Computed values

crystal & case & method & remark & Ga 1s BE shift (initial state only) vs. mean Ga BE of the defect-free film [eV] & initial-state Ga 1s core-level shift (CLS) from the same atom's binding energy in the pristine structure [eV] \\
\hline
a-InGaZnO$_4$ & Ga atom (bonded to 4 O; 3.84 Å from the defect) at interstitial H (charge -1; as H on metal; nearest metals Zn at 1.6 Å, In at 1.9 Å, Zn at 2.5 Å, Ga at 3.5 Å and Ga at 3.5 Å) & r²SCAN & not checked against measurements; a learned potential made the glass; usually not the lowest form at this charge; without the cell's charged background, about 0.2 eV higher per unit of positive charge; with the core hole its sign may differ & -0.05 & 0.00 \\
amorphous In-Ga-Zn oxide (In:Ga:Zn = 1:2:1) & Ga atom (bonded to 4 O; 2.60 Å from the defect) at an O vacancy holding two H (charge 0; as two H on metals; the missing O was bonded to 2 Ga and 1 Zn; nearest metals Zn at 1.7 Å, Ga at 1.9 Å, Ga at 2.1 Å, Ga at 3.1 Å and Zn at 3.3 Å) & r²SCAN & not checked against measurements; a learned potential made the glass; with the core hole its sign may differ & -0.24 & -0.07 \\
amorphous ternary oxide containing indium and gallium in a mole ratio of 1 to 5 & Ga atom (bonded to 4 O; 3.60 Å from the defect) at an O vacancy holding one H (charge +1; as H on metal; the missing O was bonded to 1 In and 2 Ga; nearest metals Ga at 1.6 Å, Ga at 2.0 Å, In at 2.5 Å, Ga at 3.3 Å and Ga at 3.6 Å) & r²SCAN & not checked against measurements; a learned potential made the glass; without the cell's charged background, about 0.2 eV higher per unit of positive charge; with the core hole its sign may differ & 0.11 & 0.15 \\
amorphous ternary oxide containing indium and gallium in a mole ratio of 1 to 2 & Ga atom (with a share of the trapped electrons; neighbours O at 1.88, 1.99, 2.03 and 2.08 Å; nearest metal In at 2.74 Å; 1.72 Å from the defect) at an O vacancy (charge 0; the missing O was bonded to 1 In and 2 Ga; nearest metals In at 1.6 Å, Ga at 1.7 Å, Ga at 2.4 Å, Ga at 3.2 Å and Ga at 3.7 Å) & r²SCAN & not checked against measurements; a learned potential made the glass; with the core hole its sign may differ & 0.34 & 0.12 \\
amorphous mixed oxide of indium, gallium and zinc in the atomic proportions 1:4:1 & Ga atom (bonded to 5 O; 3.95 Å from the defect) at an O vacancy holding two H (charge +2; as one H on metal and a hydroxyl; the missing O was bonded to 3 Ga and 1 Zn; nearest metals Ga at 1.8 Å, Ga at 2.0 Å, Ga at 2.4 Å, Zn at 2.7 Å and Ga at 3.5 Å) & r²SCAN & not checked against measurements; a learned potential made the glass; without the cell's charged background, about 0.2 eV higher per unit of positive charge; with the core hole its sign may differ & 0.11 & 0.09 \\
amorphous ternary oxide containing gallium and zinc in a mole ratio of 5 to 1 & Ga atom (bonded to 4 O; 3.56 Å from the defect) at interstitial H (charge -1; as a hydroxyl; nearest metals Ga at 2.4 Å, Ga at 2.6 Å, Ga at 2.7 Å, Zn at 3.0 Å and Ga at 3.2 Å) & r²SCAN & not checked against measurements; a learned potential made the glass; metals trap two of the electrons; without the cell's charged background, about 0.2 eV higher per unit of positive charge; with the core hole its sign may differ & -0.54 & 0.00 \\
amorphous mixed oxide of indium, gallium and zinc in the atomic proportions 2:1:3 & Ga atom (neighbours O at 1.81, 1.82, 1.83 and 2.00 Å; nearest metal In at 2.96 Å; 2.51 Å from the defect) at interstitial H (charge +1; as a hydroxyl; nearest metals Zn at 2.3 Å, Ga at 2.5 Å, Ga at 2.6 Å, In at 2.6 Å and In at 2.9 Å) & r²SCAN & not checked against measurements; a learned potential made the glass; without the cell's charged background, about 0.2 eV higher per unit of positive charge; with the core hole its sign may differ & -0.16 & 0.35 \\
amorphous ternary oxide containing gallium and zinc in a mole ratio of 2 to 1 & Ga atom (neighbours O at 1.82, 1.84, 1.90 and 1.94 Å; nearest metal Zn at 2.84 Å; 3.3 Å from the defect) at interstitial H (charge +1; as a hydroxyl; nearest metals Ga at 2.3 Å, Ga at 2.6 Å, Ga at 2.7 Å, Ga at 3.1 Å and Ga at 3.3 Å) & r²SCAN & not checked against measurements; a learned potential made the glass; includes a lasting rearrangement of the glass; without the cell's charged background, about 0.2 eV higher per unit of positive charge; with the core hole its sign may differ & 0.28 & 0.66 \\
a-Ga$_2$O$_3$ & Ga atom (bonded to 4 O; 3.74 Å from the defect) at interstitial H (charge +1; as a hydroxyl; nearest metals Ga at 2.5 Å, Ga at 2.5 Å, Ga at 2.8 Å, Ga at 2.9 Å and Ga at 3.2 Å) & r²SCAN & not checked against measurements; a learned potential made the glass; includes a lasting rearrangement of the glass; without the cell's charged background, about 0.2 eV higher per unit of positive charge; with the core hole its sign may differ & 0.20 & -0.02 \\
amorphous mixed oxide of indium, gallium and zinc in the atomic proportions 2:3:1 & Ga atom (bonded to 4 O; to 5 O without the defect; 3.05 Å from the defect) at an O vacancy holding one H (charge -1; as H on metal; the missing O was bonded to 1 In and 2 Ga; nearest metals Ga at 1.7 Å, In at 1.8 Å, Ga at 2.1 Å, Ga at 3.0 Å and Ga at 3.5 Å) & r²SCAN & not checked against measurements; a learned potential made the glass; the structure isn't a minimum in HSE06; metals trap two of the electrons, and in HSE06 such forms are almost never as stable as charge +1; includes a lasting rearrangement of the glass; without the cell's charged background, about 0.2 eV higher per unit of positive charge; with the core hole its sign may differ & 0.36 & 0.03 \\
amorphous In-Ga-Zn oxide (In:Ga:Zn = 3:2:1) & Ga atom (neighbours O at 1.82, 1.93, 2.00 and 2.15 Å; H at 1.62 Å; nearest metal In at 2.92 Å; 1.62 Å from the defect) at an O vacancy holding one H (charge +1; as H on metal; the missing O was bonded to 2 In, 1 Ga and 1 Zn; nearest metals Ga at 1.8 Å, Zn at 2.1 Å, In at 2.2 Å, In at 2.5 Å and In at 3.4 Å) & r²SCAN & not checked against measurements; a learned potential made the glass; without the cell's charged background, about 0.2 eV higher per unit of positive charge; with the core hole its sign may differ & 0.25 & 0.14 \\
amorphous mixed oxide of indium, gallium and zinc in the atomic proportions 3:1:1 & Ga atom (with a share of the trapped electrons; neighbours O at 1.86, 1.93 and 1.93 Å; nearest metal Ga at 2.45 Å; 2.62 Å from the defect) at interstitial H (charge -1; as a hydroxyl; nearest metals Zn at 2.5 Å, In at 2.6 Å, In at 2.6 Å, Ga at 2.6 Å and In at 2.9 Å) & r²SCAN & not checked against measurements; a learned potential made the glass; metals trap two of the electrons, and in HSE06 such forms are almost never as stable as charge +1; includes a lasting rearrangement of the glass; without the cell's charged background, about 0.2 eV higher per unit of positive charge; with the core hole its sign may differ & 0.02 & 0.28 \\
amorphous mixed oxide of indium, gallium and zinc in the atomic proportions 1:1:4 & Ga atom (bonded to 5 O; 3.82 Å from the defect) at an O vacancy with one H 3.4 Å away (charge -1; as H on metal; the missing O was bonded to 1 Ga and 2 Zn; the metals nearest to the vacant site are Zn at 1.6 Å, Zn at 1.7 Å, Zn at 2.1 Å, Zn at 2.2 Å and Zn at 3.3 Å) & r²SCAN & not checked against measurements; a learned potential made the glass; it may ionize in a larger cell; metals trap two of the electrons, and in HSE06 such forms are almost never as stable as charge +1; includes a lasting rearrangement of the glass; without the cell's charged background, about 0.2 eV higher per unit of positive charge; with the core hole its sign may differ & -0.14 & 0.19 \\